First-principles data

compound  case  method  remark  Mo 3d5/2 core-level binding energy relative to EF (calibrated against one experimental peak) [eV]  Mo 3d5/2 core-level shift with respect to the substrate line [eV]
bare Mo(110) slab  surface Mo atom (bonded to 10 Mo, and to N of the adsorbate; 0.1 Å above the adsorbate-free surface's top heavy atom) beside intact adsorbed tBuNH2, adsorbed at an areal density of 0.89/nm²  RPBE ΔSCF on r²SCAN+rVV10 geometries  its lab check passed, but had no case like this  227.80  -0.09